DFT results

When RbTlY2S4 [P-6m2, no. 187] is calculated with r²SCAN + spin-orbit coupling, the r2SCAN gap with the coupling is 2.08 eV.

We ran r²SCAN + spin-orbit coupling on Ca2PbZrO6 [R3] and found that its r2SCAN gap with the coupling is 3.01 eV.

When C13H10Cl2N2O [P-1, no. 2] is calculated with r²SCAN + spin-orbit coupling, the r2SCAN gap with the coupling is 2.72 eV.

When Sr2CeN2Cl2 [I4/mmm, no. 139] is calculated with r²SCAN + spin-orbit coupling, the r2SCAN gap with the coupling is 1.42 eV.

We ran r²SCAN + spin-orbit coupling on scandium(III) selenide [P-1, no. 2] and found that its r2SCAN gap with the coupling is 1.01 eV. When Sc2Se3 (Fddd) is measured, the band gap is 2.13 eV.

We ran r²SCAN + spin-orbit coupling on chalcopyrite ZnGeAs2 [I-42d] and found that its r2SCAN gap with the coupling is 0.53 eV. Experiment gives it a band gap of 1.15 eV.

When RbCa2ReN4 [Pmn21, no. 31] is calculated with r²SCAN + spin-orbit coupling, the r2SCAN gap with the coupling is 3.20 eV.

We ran r²SCAN + spin-orbit coupling on C6H16CaN14O10 [P-1, no. 2] and found that its r2SCAN gap with the coupling is 1.65 eV.

When calcium thiogallate [P21/c, no. 14] is calculated with r²SCAN + spin-orbit coupling, the r2SCAN gap with the coupling is 2.82 eV. When CaGa2S4 (orthorhombic, Fddd) is measured, the band gap is 4.2 eV.

We ran r²SCAN + spin-orbit coupling on CsBrF [I4/mmm, no. 139] and found that its r2SCAN gap with the coupling is 2.79 eV.

When BaAs2O6 [C2/c] is calculated with r²SCAN + spin-orbit coupling, the r2SCAN gap with the coupling is 3.85 eV.

When C14H9IN4O2 [P21] is calculated with r²SCAN + spin-orbit coupling, the r2SCAN gap with the coupling is 1.81 eV.

We ran r²SCAN + spin-orbit coupling on Na3Ca2PaS6 [C2/m, no. 12] and found that its r2SCAN gap with the coupling is 2.29 eV.

We ran r²SCAN + spin-orbit coupling on NaInGe2Cl8 [P-1, no. 2] and found that its r2SCAN gap with the coupling is 3.16 eV.

When Tl5BrF4 [C2/m, no. 12] is calculated with r²SCAN + spin-orbit coupling, the r2SCAN gap with the coupling is 1.90 eV.

When Y3CuGeSe7 [P63, no. 173] is calculated with r²SCAN + spin-orbit coupling, the r2SCAN gap with the coupling is 1.42 eV.

We ran r²SCAN + spin-orbit coupling on Ca3SbBO3 [P63/mmc] and found that its r2SCAN gap with the coupling is 2.39 eV.

We ran r²SCAN + spin-orbit coupling on K2PbS2 [P21/c, no. 14] and found that its r2SCAN gap with the coupling is 1.58 eV.

We ran r²SCAN + spin-orbit coupling on Ag2ZnSiS4 [Pmn21, no. 31] and found that its r2SCAN gap with the coupling is 1.85 eV. In experiments on Ag2ZnSiS4 (Pc), the optical gap is 3.28 eV.

We ran r²SCAN + spin-orbit coupling on SrO2 [I4/mmm] and found that its r2SCAN gap with the coupling is 3.47 eV.

We ran r²SCAN + spin-orbit coupling on Rb3Ca2PbF9 [P-3m1, no. 164] and found that its r2SCAN gap with the coupling is 5.02 eV.

When AuSbCl6 [P-1, no. 2] is calculated with r²SCAN + spin-orbit coupling, the r2SCAN gap with the coupling is 1.11 eV.

When Rb3AuBr6 [Immm] is calculated with r²SCAN + spin-orbit coupling, the r2SCAN gap with the coupling is 0.96 eV.

When BeCdGe2P4 [I-4, no. 82] is calculated with r²SCAN + spin-orbit coupling, the r2SCAN gap with the coupling is 1.22 eV.